[DFT-PBE] ordered Ga0.2Al0.8Sb (space group Cm): shortest distance from Sb to its first shell of neighbours = 2.693 Å, longest distance from Sb to its first shell of neighbours = 2.700 Å
[DFT-PBE] Ba2Au3Sb3O8 (space group R32), at 7.5 GPa (remark: doubtful): shortest distance from Sb to its first shell of neighbours = 2.177 Å